Simulation summary

amorphous oxide of Ga and Zn in the atomic ratio 2:1, Ga atom (with a share of the trapped electrons; neighbours O at 1.90, 1.92 and 1.93 Å; nearest metal Ga at 2.42 Å; 1.61 Å from the defect) at an O vacancy with one H 3.6 Å away (charge -1; as H on metal; the missing O was bonded to 2 Ga and 1 Zn; the metals nearest to the vacant site are Ga at 1.5 Å, Ga at 1.6 Å, Zn at 2.1 Å, Ga at 3.2 Å and Ga at 3.2 Å) by LAK on r2SCAN geometries (remark: such values missed their lab check; a learned potential made the glass; metals trap two of the electrons; includes a lasting rearrangement of the glass) -> quadrupole coupling C_Q of ⁷¹Ga -25.3 MHz, field-gradient asymmetry η 0.48
oxidation of the Zn–Se bond in the ZnSe cluster model Zn(OH)(H2O)2-SeH by H2O2 in aqueous solution, stepwise oxidative pathway, 1 M etchant, 3 added explicit waters by ωB97M-V/SMD//B3LYP-D4 (remark: this method missed its lab check; the change with temperature is unreliable; probably too high, as this functional overestimates saddles with a long O-O bond; the metal has fewer neighbors than in many solids, so may react far more easily than its film; the metal may hold too few waters; ωB97M-V's barriers on metals are below measured ones) -> Gibbs energy barrier at 80 °C (largest rise from the reactants or any minimum reached first) 125.0 kJ/mol, log10 of the Eyring rate per bond in s⁻¹ (80 °C, 1 mol/L of etchant) -5.6
a 6-atom In cluster on bare β-Mo2N(001), unreacted with the surface by PBEsol (remark: the same calculation in r2SCAN+rVV10 missed its lab check; a larger cell may hold a lower, longer shape) -> energy of the heaped or upright form less the flat-lying form 0.45 eV
non-crystalline In2O3, In atom (bonded to 5 O at 2.02 to 2.32 Å), pristine, quenched model 5 by LAK on r2SCAN geometries (remark: such values missed their lab check, which had only other elements; a learned potential made the glass) -> quadrupole coupling C_Q of ¹¹⁵In -314 MHz
As dangling bond (backed by two Ga) with added SH near the interface of Al2O3 on As-terminated GaAs(001), 0.7 Å deep in GaAs, interface 1, top As-terminated GaAs(001)/Al2O3 interface by HSE06 (remark: one site in one model; one charge is only metastable; a lower structure may be missing; the passivant doesn't stay bonded at the defect; the defect moves or rebonds away from this site; this method missed its lab check) -> transition level above valence band of GaAs (+1/0) -0.69 eV
Ru(0001) (clean), band of the C-H stretch of CH3 bonded to Ru and Si (the highest in wavenumber of 3 such; 2 modes per cell) at the reacting site before the step Cl* + SiMe3* → SiMe3Cl (earlier: SiMe3Cl dissociates at its bond to Cl), 1.0 nm² supercell by PBEsol (remark: not checked against measurements) -> infrared intensity (per cell, field normal to the surface) 2.4 km/mol
TiSi [Pnma], Ar trapped at a vacancy of Si, Ar next to 5 Ti and 2 Si, including the vacancy's formation, Ar taken from Ar gas, removed Si referred to the pure element by RPBE on rescaled r2SCAN geometries (remark: not checked against measurements) -> solution energy (without zero-point energy) 7.39 eV, solution energy (with zero-point energy from r2SCAN) 7.43 eV
interstitial O near the interface of amorphous Al2O3 on amorphous SiO2, 5.6 Å into the amorphous SiO2 from interface 1, bonded to 1 O + 1 Si at charge +1, bonded to 2 Si at charge -2 by HSE06 (remark: one site in one model; a metastable level; not converged with the cell's size; this method missed its lab check; includes rebonding) -> vertical level above valence band of amorphous Al2O3 (charge -1 to 0) 0.47 eV, relaxation energy after the vertical transition (charge -1 to 0) 3.32 eV, mass-weighted displacement ΔQ between the charge states (0/-1) 6.2 amu^½ Å
zincblende zinc sulfide, nitrogen dopant on a sulfur site, N↑ − N↓ equivalent to 1 μB at q = +2 and 0 μB at q = +1 by DD-r2SCAN (remark: it has rearranged away from the named sites) -> mass-weighted displacement ΔQ between the charge states (+2/+1) 6.51 amu^½ Å, largest displacement of an atom between the charge states (+2/+1) 0.60 Å
aq. HO2⁻ oxidation of GeF3-SiH3 (Ge-Si bond, cluster model for SiGe), with 3 more explicit water molecules and 1 mol dm⁻³ etchant, oxidation in more than one step, not the most favourable route found by ωB97M-V/SMD//B3LYP-D4 (remark: this method missed its lab check; rough, as a constrained structure stands in for a saddle; ωB97M-V's barriers for Ge and SiGe are far above those from measured etch rates) -> Gibbs energy barrier at 25 °C (largest rise from the reactants or any minimum reached first) 158.5 kJ/mol
bare GaN (10-10) substrate, I atom (bonded to Si, and to Ga of the surface; one of 2 alike) of intact adsorbed SiH2I2, θ = 1.01 nm⁻² by r2SCAN on r2SCAN+rVV10 geometries (remark: at best metastable, as a reacted form is lower) -> Bader charge of I (ground state) -0.49 e, Bader charge of I (with the core hole, counting its charge) 0.09 e, adsorbate's gain of Bader electrons with the core hole (which overstates the charge transfer) 0.22
wurtzite AlN [P63mc], Ga on Al's site next to interstitial N, charge +2, spin 1/2, about C1 symmetry, nucleus: N with 1 N at 1.18 Å and 2 Al at 1.95 to 2.00 Å, part of the defect, 1.18 Å from the atom with the most spin by DD-PBE0 on HSE06 geometries -> isotropic ¹⁴N hyperfine coupling a 0.23 MHz, axial ¹⁴N hyperfine coupling b (A∥ = a + 2b) 16.5 MHz, quadrupole coupling eQVzz/h of ¹⁴N 4.54 MHz, net spin on the atom (in its Voronoi cell) 0.255 electrons
fluorine-assisted abstraction N2H4* + F* → NH2NH* + HF* on Ir(211) precovered with 12.8 F per nm², 1.09 nm² surface supercell by harmonic transition-state theory on RPBE//rev-vdW-DF2 (remark: the layer rearranges into a higher form than its reference, and a lower one may exist) -> log10 of the forward rate constant in s⁻¹ (200 °C, per site at unit coverages) -2.5, log10 of the forward rate constant in s⁻¹ (300 °C, per site at unit coverages) 0.3, log10 of the forward rate constant in s⁻¹ (400 °C, per site at unit coverages) 2.3
zincblende gallium antimonide, defect pair of a beryllium dopant on a gallium site and a tellurium dopant on an antimony site, energetically preferred configuration in each charge state by HSE06 (remark: not checked against measurements) -> change in formation energy at a hydrostatic volume change of -1.5% (charge 0) -65 meV, change in formation energy at a hydrostatic volume change of +1.5% (charge 0) 61 meV, change in formation energy at -2% biaxial strain in the (001) plane in the most favourable orientation (charge 0) -105 meV, change in formation energy at +2% biaxial strain in the (001) plane in the most favourable orientation (charge 0) 90 meV, change in formation energy at -1% strain under uniaxial stress along [110] in the most favourable orientation (charge 0) -24 meV, change in formation energy at +1% strain under uniaxial stress along [110] in the most favourable orientation (charge 0) 22 meV
O interstitial defect in a low-density amorphous InGaZnO4 network (5.53 g cm⁻³), at a site where it rests at charge 0 as a peroxide ion, with O bonded to Zn at 2.00 Å, In at 2.16 Å, and O bonded to Zn at 2.06 Å, Zn at 2.11 Å, In at 2.28 Å, Fermi level at the conduction band minimum, against ½O2 by HSE06 (relaxed in HSE06) (remark: a learned potential made the glass; not checked against measurements, and a related check on crystals missed; one site in one model) -> formation energy (charge 0) 0.77 eV, formation energy (charge -1) 0.25 eV
CuI(110) surface, reaction Cu* + I* + PMe3(g) → Cu vacancy + CuI(PMe3)(g) at a top Cu atom (originally bonded to 3 I), surface unit cell of 1.52 nm² by ωB97M-V//r2SCAN+rVV10 (remark: not checked against measurements; includes a rearrangement of the surface; the vacancy's form may be peculiar to r2SCAN+rVV10) -> overall reaction energy per atom removed 1.86 eV